Formula  Symmetry  measured  Theory  Result
Ac2Mn3O9  I23  -  r²SCAN  ρ 6.95 g/cm³; E$_{hull}$ (compound itself excluded from the hull) -11 meV per atom; atomisation energy per atom 5.71 eV/atom
Mg$_2$HgCdTe$_4$  Pmn2$_1$, No. 31  -  r2SCAN+rVV10  ρ 5.32 g/cm³; E$_{hull}$ (compound itself excluded from the hull) 12 meV per atom; atomisation energy per atom 2.64 eV/atom
ThCo$_2$  R-3m, No. 166  -  r²SCAN  ρ 11.93 g/cm³; atomisation energy per atom 5.16 eV/atom
chalcopyrite BeSiAs$_2$  -  -  r²SCAN  ρ 4.10 g/cm³; E$_{hull}$ (compound itself excluded from the hull) -118 meV per atom; atomisation energy per atom 3.85 eV/atom
Sr$_4$Y$_2$(Se$_2$)(P$_2$Se$_6$)Se$_4$  P2$_1$, No. 4  -  r²SCAN  ρ 4.19 g/cm³; E$_{hull}$ (compound itself excluded from the hull) 63 meV per atom; atomisation energy per atom 4.17 eV/atom
WSi3  I4/mmm  -  r²SCAN  ρ 7.71 g/cm³; E$_{hull}$ (compound itself excluded from the hull) 128 meV per atom; atomisation energy per atom 5.60 eV/atom; total density of states (TDOS) at E$_F$ 0.18 per eV per atom
Ti$_4$Fe$_8$Sn$_3$Sb  Pm-3m, No. 221  -  r²SCAN  ρ 8.10 g/cm³; E$_{hull}$ (compound itself excluded from the hull) 81 meV per atom; atomisation energy per atom 4.40 eV/atom; total density of states (TDOS) at E$_F$ 0.45 per eV per atom
BaFe2GeSe6  P1  -  r2SCAN+rVV10  ρ 5.14 g/cm³; E$_{hull}$ (compound itself excluded from the hull) 24 meV per atom; atomisation energy per atom 4.01 eV/atom
LiMnP  Pbam, No. 55  LiMnP (LiMnP type, P4/nmm): density = 3.05 g/cm³ (measured density)  r²SCAN  ρ 3.15 g/cm³; E$_{hull}$ (compound itself excluded from the hull) 34 meV per atom; atomisation energy per atom 3.47 eV/atom
BaYCuO$_3$  P2/c, No. 13  -  r²SCAN  ρ 5.27 g/cm³; E$_{hull}$ (compound itself excluded from the hull) 47 meV per atom; atomisation energy per atom 5.76 eV/atom
Mn$_2$AuS$_3$  Ibam, No. 72  -  r²SCAN  ρ 5.16 g/cm³; atomisation energy per atom 3.78 eV/atom
GaSnO$_3$  R-3, No. 148  -  r²SCAN  ρ 7.23 g/cm³; E$_{hull}$ (compound itself excluded from the hull) 275 meV per atom; atomisation energy per atom 4.53 eV/atom
TlAlSe$_2$  C2/c, No. 15  -  r2SCAN+rVV10  ρ 5.83 g/cm³; E$_{hull}$ (compound itself excluded from the hull) -67 meV per atom; atomisation energy per atom 3.75 eV/atom
MoAuGeP$_3$  R3m, No. 160  -  r2SCAN+rVV10  ρ 6.79 g/cm³; E$_{hull}$ (compound itself excluded from the hull) 145 meV per atom; atomisation energy per atom 4.31 eV/atom
TaPd$_2$Ge$_3$  Pnma, No. 62  -  r²SCAN  ρ 10.23 g/cm³; E$_{hull}$ (compound itself excluded from the hull) 99 meV per atom; atomisation energy per atom 4.92 eV/atom; total density of states (TDOS) at E$_F$ 0.16 per eV per atom
ZrGe2N4  P21/m  -  r²SCAN  ρ 5.36 g/cm³; E$_{hull}$ (compound itself excluded from the hull) 64 meV per atom; atomisation energy per atom 5.31 eV/atom